compound & space group & system & method & remark & result & measured \\
\hline
Ru2CoAl4 & P4/mmm & - & r²SCAN & - & density of states within about 0.2 eV of the Fermi level 0.258 states/eV per atom; shear modulus (Hill average) 90.35 GPa; Young's modulus (Hill average) 230.6 GPa; elastic constant C11 307.6 GPa; elastic constant C12 98.40 GPa; elastic constant C13 108.2 GPa & - \\
hexagonal Cu$_{4}$SmLaMg$_{2}$ & P$\bar{6}$m2 & +1% [0001] uniaxial strain, lateral dimensions fixed & GGA-PBEsol & - & mean distance to the nearest neighbour 2.763 Å; shortest distance from Sm to its first shell of neighbours 2.842 Å; longest distance from Sm to its first shell of neighbours 3.377 Å & - \\
rhombohedral CrAgTe$_{2}$ & R$\bar{3}$m & - & HSE & - & volume 29 Å³/atom & - \\
rhombohedral HgAsP & R3m & - & GGA-PBEsol & - & formation energy 0.1 eV/atom & - \\
SrVAlS4 & P4/nbm & - & r²SCAN & - & largest spin moment on one atom 1.778 μB & - \\
tetragonal In$_{6}$Co & P4/mmm & -2% [100] uniaxial strain & PET-OMat-S (machine-learned potential) & - & energy relative to the unstrained cell 1.029 meV/atom; uniaxial stress, positive in tension -0.684 GPa & - \\
trigonal Al$_{4}$CuNi & P3m1 & - & EAM (force field) & doubtful: it relaxed to a cell whose proportions differ from the given one's by over 8% & shear modulus (Hill average) 32.67 GPa; Young's modulus (Hill average) 87.03 GPa; elastic constant C11 144.3 GPa; elastic constant C12 69.19 GPa; elastic constant C13 58.35 GPa; elastic constant C33 122.0 GPa & - \\
tetragonal ordered BaTe$_{0.5}$Se$_{0.5}$ & P4/mmm & - & WC & - & computed band gap 0.9 eV & - \\
wadsleyite (magnesium orthosilicate) & Imma & under an applied pressure of 5 GPa & r2SCANh & - & computed smallest direct gap 6.685 eV; median energy of the optical transitions 14.80 eV & Mg2SiO4 (forsterite, Pnma) at ambient pressure: optical gap = 7.5 eV (single crystal, onset of absorption, possibly excitonic, band gap may be higher, optical transmission) \\
tetragonal TlCuTe$_{2}$ & P$\bar{4}$m2 & - & WC & - & bulk modulus 44 GPa & - \\
In4Ga3N2As5 & R3m & - & PET-OMat-S (machine-learned potential) & without LO-TO splitting & highest zone-center phonon frequency 558 cm-1 & - \\
monoclinic Ti$_{2}$FeSi$_{2}$ & C2/m & - & r2SCAN+rVV10 & - & reflectance at 589 nm 53.12 %; refractive index at 589 nm 3.266; extinction coefficient at 589 nm 3.110; refractive index at 193 nm 2.031; extinction coefficient at 193 nm 2.034 & - \\
monoclinic Cu$_{3}$Au$_{2}$ & C2/m & - & GGA-PBEsol & - & computed band gap 0.0 eV & - \\
IrRhPt4Al8 & P2/m & - & GGA-PBEsol & - & bulk modulus 178 GPa & - \\
CoGe2 & Cmce & +4.5% biaxial strain in the (100) plane & r²SCAN & - & lattice constant a 10.45 Å; lattice constant b 5.851 Å; lattice constant c 5.854 Å; density 7.581 g/cm³; mean distance to the nearest neighbour 2.495 Å; shortest distance from Co to its first shell of neighbours 2.472 Å & unstrained CoGe2 (face-centered orthorhombic): density = 7.5 g/cm³ \\
tetragonal In$_{2}$Ba$_{2}$P$_{2}$O & I4/mmm & - & MACE-MPA-0 (machine-learned potential) & - & shear modulus (Hill average) 23.92 GPa; Young's modulus (Hill average) 62.33 GPa; elastic constant C11 88.93 GPa; elastic constant C12 46.90 GPa; elastic constant C13 28.44 GPa; elastic constant C33 90.51 GPa & - \\
hexagonal Ga$_{2}$GeN & P6$_{3}$/mmc & - & GGA-PBEsol & - & volume 14 Å³/atom & - \\
orthorhombic PbCu$_{2}$Se$_{2}$Te & Imm2 & - & HSE & doubtful: it includes the strain energy of another functional's geometry & formation energy -0.2 eV/atom & - \\
monoclinic Pb$_{2}$CaO$_{5}$ & C2/c & - & BLYP & - & computed band gap 0.6 eV & - \\
tetragonal GaNi$_{6}$Ta & P4/mmm & - & r²SCAN & - & formation energy -0.3 eV/atom & - \\
monoclinic TiLi$_{2}$Na$_{2}$S$_{2}$O$_{2}$ & C2/m & - & PET-OMat-S (machine-learned potential) & - & volume 14 Å³/atom & - \\
monoclinic ordered MnSi$_{0.5}$Ge$_{0.5}$ & P2$_{1}$ & -0.8% (001) biaxial strain & PET-OMat-S (machine-learned potential) & - & energy relative to the unstrained cell 1.281 meV/atom; mean in-plane stress, positive in tension -2.150 GPa & - \\
ilmenite-type zinc metatitanate & R$\bar{3}$ & +1% (0001) biaxial strain & GGA-PBEsol & - & energy relative to the unstrained cell 2.387 meV/atom; mean in-plane stress, positive in tension 3.976 GPa & - \\
orthorhombic Cr$_{6}$ZrHfN$_{8}$ & Fmmm & - & r²SCAN & not the ground state & computed band gap 0.0 eV & - \\